- C₁₀H₁₈MnN₂O₈ (space group P2₁/c, monoclinic): r²SCAN+rVV10 electrons per atom (filled shells, C 2p) 2.6, band centre from the valence band top (filled shells, C 2p) -7.01 eV, electrons per atom (filled shells, O 2p) 4.8, band centre from the valence band top (filled shells, O 2p) -5.44 eV
- LaAg₆F₁₂ (space group R3̄, rhombohedral): DFT (r2SCAN) electrons per atom (filled shells, F 2p) 5.6, band centre from the valence band top (filled shells, F 2p) -3.81 eV
- YAlB₄ (space group Cmmm, orthorhombic): DFT (r2SCAN) electrons per atom (filled shells, Y 4d) 2.1, band centre from the Fermi level (filled shells, Y 4d) -4.28 eV, electrons per atom (filled shells, Al 3p) 1.5, band centre from the Fermi level (filled shells, Al 3p) -6.74 eV, electrons per atom (filled shells, B 2p) 2.6, band centre from the Fermi level (filled shells, B 2p) -4.81 eV
- Na₃LaEr₂Te₆ (space group C2/m, monoclinic): r²SCAN+rVV10 electrons per atom (filled shells, Te 5p) 4.8, band centre from the valence band top (filled shells, Te 5p) -1.70 eV
- tungstia (space group Pm3̄m, cubic): DFT (r2SCAN) electrons per atom (filled shells, W 5d) 3.0, band centre from the valence band top (filled shells, W 5d) -4.64 eV, electrons per atom (filled shells, O 2p) 4.8, band centre from the valence band top (filled shells, O 2p) -2.86 eV
- AgBiSn₂Se₄ (space group P2/m, monoclinic): r²SCAN+rVV10 electrons per atom (filled shells, Ag 4d) 9.9, band centre from the Fermi level (filled shells, Ag 4d) -3.78 eV, electrons per atom (filled shells, Bi 6s) 1.9, band centre from the Fermi level (filled shells, Bi 6s) -11.23 eV, electrons per atom (filled shells, Bi 6p) 2.4, electrons per atom (filled shells, Sn 5s) 1.9
- KGdTe₂O₈ (space group Cmcm, orthorhombic): DFT (r2SCAN) electrons per atom (filled shells, Te 5s) 0.7, band centre from the valence band top (filled shells, Te 5s) -9.71 eV, electrons per atom (filled shells, Te 5p) 1.3, band centre from the valence band top (filled shells, Te 5p) -5.53 eV, electrons per atom (filled shells, O 2p) 5.0, band centre from the valence band top (filled shells, O 2p) -2.49 eV
- Pb₂Cm₂O₇ (space group Fd3̄m, cubic): DFT (r2SCAN) electrons per atom (filled shells, Cm 5f) 7.1, band centre from the valence band top (filled shells, Cm 5f) -1.25 eV, electrons per atom (filled shells, O 2p) 4.9, band centre from the valence band top (filled shells, O 2p) -2.79 eV
- C₈H₇BaNO₅ (space group P1̄, triclinic): r²SCAN+rVV10 electrons per atom (filled shells, N 2p) 4.1, band centre from the valence band top (filled shells, N 2p) -5.07 eV, electrons per atom (filled shells, H 1s) 0.5, band centre from the valence band top (filled shells, H 1s) -6.49 eV
- Nb₃V (space group Fm3̄m, cubic): DFT (r2SCAN) electrons per atom (filled shells, Nb 4d) 4.3, band centre from the Fermi level (filled shells, Nb 4d) -1.77 eV, electrons per atom (filled shells, V 3d) 3.8, band centre from the Fermi level (filled shells, V 3d) -1.42 eV
- K₂UTe₃O₁₂ (space group R3̄m, rhombohedral): DFT (r2SCAN) electrons per atom (filled shells, K 3p) 6.0, band centre from the Fermi level (filled shells, K 3p) -14.58 eV, electrons per atom (filled shells, U 6d) 1.5, band centre from the Fermi level (filled shells, U 6d) -5.46 eV, electrons per atom (filled shells, U 5f) 2.6, band centre from the Fermi level (filled shells, U 5f) -2.42 eV
- MnCo₃Ga₂ (space group Cmmm, orthorhombic): DFT (r2SCAN) electrons per atom (filled shells, Ga 4p) 2.5, band centre from the Fermi level (filled shells, Ga 4p) -4.20 eV